First-principles data

Calculations on NiAs-type chromium monotelluride (10$\bar{1}$0) (thickness t = 3.5 Å) with DFT-PBEsol yield a density of states within about 0.2 eV of the Fermi energy of 0.343 states/eV per atom, a spin polarization ratio near the Fermi energy of 77.04 % and a largest local spin magnetic moment μ$_{spin}$ of 3.651 Bohr magnetons.
With WC, we obtain for a slab model of the (100) surface of Ba1 Sn2 Zn2 (~7 Å thick, outermost Ba replaced by Cs) a density of states within about 0.2 eV of the Fermi energy of 0.522 states/eV per atom.
Calculations on an atomically thin sheet of tetragonal Cd1 Pt1 Sb3 (I4mm) (thickness 1 layer) with PBE+D3(BJ) yield a density of states within about 0.2 eV of the Fermi energy of 0.467 states/eV per atom.
Calculations on the (10$\bar{1}$1) facet of rhombohedral Fe$_2$O$_3$ (ferric oxide) (R$\bar{3}$c) (thickness t = 5.8 Å) with DFT-PBEsol yield a density of states within about 0.2 eV of the Fermi energy of 0.783 states/eV per atom, a spin polarization ratio near the Fermi energy of -49.11 % and a largest local spin magnetic moment μ$_{spin}$ of 2.417 Bohr magnetons.